Calculated properties

optB88-vdW gives a Mo3Nb(0001) slab (R-3m) (3.7 Å film) a density of states N(E) averaged over approximately E_F ± 0.2 eV of 0.958 states/eV per atom.
GGA-PBEsol gives a neutral Li vacancy defect in LuLiRb2Cl6 (Fm-3m) (40-atom cell) (remark: doubtful: the moment doesn't fit the electron count, so bands are partly filled on this k-mesh) a net magnetic moment of the simulation cell (spin only) of 0.842 μB and a maximum local spin moment of 0.069 μB.
HISS gives a (010) slab of CuAl (about 8 Å thick (on the ordered crystal's own axes), with Ti for the outermost Al) a calculated VBM–CBM gap of 0.00 eV.
r²SCAN predicts that Zn3Ni4Mn2 (C2/m) has a density of states N(E) averaged over approximately E_F ± 0.2 eV of 0.459 states/eV per atom, a degree of spin polarisation around E_F of -13.63 % and a maximum local spin moment of 3.596 μB.